| formula | symmetry | system | theory | remark | result |
|---|---|---|---|---|---|
| Hf5SSe8Te | Cm, #8 | - | LDA | doubtful: the gap is so narrow that the bands may be inverted | reciprocal of the direction-averaged inverse hole effective mass 0.224 m_e |
| SnSrS2 | P2_1/m, #11 | - | r2SCAN | - | reciprocal of the direction-averaged inverse hole effective mass 0.618 m_e; VRH shear modulus G 20.75 GPa; E_VRH 53.56 GPa; ν_VRH 0.290; polycrystalline longitudinal sound velocity 4.093 km s⁻¹ |
| Y3Ca3P3Te2S | Cm, #8 | - | LDA | doubtful: the gap is so narrow that the bands may be inverted | reciprocal of the direction-averaged inverse hole effective mass 0.340 m_e |
| ZnMgNa4Cl4Br4 | Immm, #71 | - | WC | doubtful | reciprocal of the direction-averaged inverse hole effective mass 1.401 m_e |
| Ga3AlIn2P6 | Cm, #8 | - | r2SCAN | - | reciprocal of the direction-averaged inverse hole effective mass 0.261 m_e; mixing energy relative to InGa2P3 and InAl2P3 in the C2/m structure -1.820 meV/atom |
| SrLi2PH | Cmcm, #63 | - | r2SCAN | - | reciprocal of the direction-averaged inverse hole effective mass 0.475 m_e; VRH shear modulus G 34.51 GPa; E_VRH 81.59 GPa; highest zone-center phonon frequency of the computed cell 1014 1/cm; ν_VRH 0.182; polycrystalline longitudinal sound velocity 5.716 km s⁻¹ |
| AlGaSe3 | C2/m, #12 | 2D form, 1-layer | vdW-DF-C09 | - | reciprocal of the direction-averaged inverse hole effective mass 2.802 m_e |
| LuOBr | R-3m, #166 | 2D form, 1-layer | MS0 | - | reciprocal of the direction-averaged inverse hole effective mass 1.641 m_e |
| Sn2BaTe3 | C2/c, #15 | - | PBEsol | - | reciprocal of the direction-averaged inverse hole effective mass 0.165 m_e; VRH shear modulus G 12.86 GPa; E_VRH 33.72 GPa; ν_VRH 0.312; polycrystalline longitudinal sound velocity 2.803 km s⁻¹ |
| Ba2BiI | R-3m | - | WC | - | reciprocal of the direction-averaged inverse hole effective mass 0.458 m_e |
| CuSO4 | P2_1/m, #11 | 2D form, 1-layer | HISS | not the ground state; doubtful | reciprocal of the direction-averaged inverse hole effective mass 2.285 m_e |
| BiSc2SbO8 | Cmmm, #65 | - | LDA | - | reciprocal of the direction-averaged inverse hole effective mass 1.629 m_e |
| Cu2MoSe4 | I-42m | sheet, 1 layer | optPBE-vdW | - | reciprocal of the direction-averaged inverse hole effective mass 0.445 m_e |
| RhNaSe2 | R-3m, #166 | - | r2SCAN | - | reciprocal of the direction-averaged inverse hole effective mass 1.605 m_e |
| Sn2Pb2Te3Se | Cm, #8 | - | r²SCAN+rVV10 | - | reciprocal of the direction-averaged inverse hole effective mass 0.210 m_e |
| NpO2F2 | R-3m | sheet, 3 layers | HSE06+D3(BJ) | - | reciprocal of the direction-averaged inverse hole effective mass 5.274 m_e; maximum local spin moment 0.816 μB |